First-principles data

[evGW@r²SCAN] trigonal Cd5ZnSSe5 (space group P3m1, trigonal), ε_biax = -2% in the (0001) plane: calculated Eg^dir = 1.692 eV
[HSE] rhombohedral Ag2HfSeO6 (space group R3, rhombohedral), in the Ag2HfTeO6 lattice: calculated Eg^dir = 2.110 eV, median optical transition energy E_med = 9.989 eV
[GGA-PBEsol] ZnCN2 (space group P63/mmc): calculated Eg^dir = 1.748 eV
[HSE] rock-salt CdSe, uniaxial ε_[001] = +1.5%, ε⊥ = 0 (remark: doubtful): calculated Eg^dir = 1.644 eV; vs experimental value: unstrained CdSe (P63mc): band gap = 1.8 eV (0 K)